DFT results

According to PBEsol, a neutral Sn-on-Ag antisite (site 6 of 7) in AuAg12Sn3 (Amm2) (32-atom cell) has a mean density of states in a window of roughly ±0.4 eV centred on EF of 0.277 states/eV per atom.

According to GFN1-xTB (tight binding), Mo₃ReS₄Se₄ (Pmm2) (remark: doubtful: it relaxed to a cell whose proportions differ from the given one's by over 8%) has a mean density of states in a window of roughly ±0.4 eV centred on EF of 0.252 states/eV per atom.

According to PBEsol, a neutral hafnium interstitial in Hf₄GaAsN₂ (P6̄m2) (supercell size: 32 atoms) has a mean density of states in a window of roughly ±0.4 eV centred on EF of 0.369 states/eV per atom.

At the r2SCAN+SOC level, a neutral missing carbon atom (site 3 of 4) in Ta₇NbC₈ (P2/m) (supercell size: 32 atoms) shows a mean density of states in a window of roughly ±0.4 eV centred on EF of 0.316 states/eV per atom.

According to r²SCAN, CaCuAl (Pnma) has a mean density of states in a window of roughly ±0.4 eV centred on EF of 0.371 states/eV per atom.

According to LDA, a substitutional aluminum impurity at the silicon site in Ti₃SiN₂ (P6₃/mmc) (1 of 8 replaced) has a mean density of states in a window of roughly ±0.4 eV centred on EF of 0.382 states/eV per atom.

At the HSE06 level, Se substituting for O (site 4 of 4) in MgTi2O4 (R3m) (1 in 16) (remark: doubtful: the cells may differ in a second way, such as a distortion that only some of them made, so their differences needn't come from the stated change) shows a mean density of states in a window of roughly ±0.4 eV centred on EF of 0.138 states/eV per atom.

According to PBEsol, Ba₂SrAg₃O₆ (C2/m) (remark: doubtful: it relaxed to a cell whose proportions differ from the given one's by over 8%) has a mean density of states in a window of roughly ±0.4 eV centred on EF of 0.193 states/eV per atom, a Hill shear modulus of 50.93 GPa, an isotropic Young's modulus in the Voigt–Reuss–Hill (VRH) scheme of 130.4 GPa, an ω_max(Γ) of the simulation cell of 511.8 cm-1, a ΔE_mix vs. P4/mmm SrAgO₂ and P4/mmm BaAgO₂ of 4.857 meV atom⁻¹ and a Poisson's ratio (Voigt–Reuss–Hill average) of 0.280.

At the HSEsol+SOC level, Mg₃Y₂Co₂ (P2/m) shows a mean density of states in a window of roughly ±0.4 eV centred on EF of 0.415 states/eV per atom.

At the MS-PBEl level, neutral carbon in an interstitial position in Ba₂SrIn (P4mm) (supercell size: 32 atoms) shows a mean density of states in a window of roughly ±0.4 eV centred on EF of 1.064 states/eV per atom.

According to r2SCAN+rVV10, a neutral Ni-on-Co antisite (next to 6 Co and 6 Ni) in Co7Ni2 (P-31m) (27-atom cell) has a mean density of states in a window of roughly ±0.4 eV centred on EF of 0.930 states/eV per atom, a spin polarization around the Fermi energy of -67.64 %, a cell spin magnetic moment of 41.08 Bohr magnetons and a largest local spin magnetic moment μ_spin of 2.006 Bohr magnetons.

At the PBEsol level, Zr6CoRu3Sn6 (P-6) shows a mean density of states in a window of roughly ±0.4 eV centred on EF of 0.517 states/eV per atom and a ΔE_mix vs. P6̄2m Zr₃Co₂Sn₃ and P6̄2m Zr₃Ru₂Sn₃ of 3.654 meV atom⁻¹.

According to HSE12s, B2 ruthenium aluminide (Pm3̄m) has a mean density of states in a window of roughly ±0.4 eV centred on EF of 0.607 states/eV per atom.

According to PBEsol, DyTl₃ (Pm3̄m) has a mean density of states in a window of roughly ±0.4 eV centred on EF of 1.452 states/eV per atom and a largest local spin magnetic moment μ_spin of 4.606 Bohr magnetons.

According to HSE06, a substitutional magnesium impurity at the calcium site in Ca₂LaAl₉ (R3̄m) (1 of 8 replaced) has a mean density of states in a window of roughly ±0.4 eV centred on EF of 0.364 states/eV per atom.

At the AM05 level, WRhPtNi (I4̄m2) shows a mean density of states in a window of roughly ±0.4 eV centred on EF of 0.755 states/eV per atom.

According to MGGAC, a substitutional tungsten impurity at the scandium site (12-fold site) in Sc₄PdIn₃ (P4/mmm) (with 25% tungsten) has a mean density of states in a window of roughly ±0.4 eV centred on EF of 0.893 states/eV per atom.

According to HSE06, a substitutional tin impurity at the aluminum site (8-fold site) in BaGa₄Al₃ (P4/mmm) (1 of 12 replaced) has a mean density of states in a window of roughly ±0.4 eV centred on EF of 0.246 states/eV per atom.

At the PBEsol level, Sr₂HfPt₄Ge₃ (C222) shows a mean density of states in a window of roughly ±0.4 eV centred on EF of 0.585 states/eV per atom.

According to r²SCAN, Pb substituting for Zr in Hf3Zr2CN4 (C2/m) (1 in 6) has a mean density of states in a window of roughly ±0.4 eV centred on EF of 0.258 states/eV per atom.

At the BEEF-vdW level, a substitutional bismuth impurity at the selenium site (site 2 of 2) in niobium diselenide (P6₃/mmc) (1 of 32 replaced) (remark: doubtful: the cells may differ in a second way, such as a distortion that only some of them made, so their differences needn't come from the stated change) shows a mean density of states in a window of roughly ±0.4 eV centred on EF of 0.634 states/eV per atom.

According to HISS, Lu substituting for Nb in Nb4O5 (P42/nmc) (1 in 16) has a mean density of states in a window of roughly ±0.4 eV centred on EF of 0.069 states/eV per atom.

At the optB88-vdW level, Ba2Pd6AlB (C2/m) shows a mean density of states in a window of roughly ±0.4 eV centred on EF of 0.401 states/eV per atom.

According to HSE06, a neutral missing nitrogen atom (next to 1 Nb and 5 W) in NbWCN (Cm) (supercell size: 24 atoms) has a mean density of states in a window of roughly ±0.4 eV centred on EF of 0.224 states/eV per atom.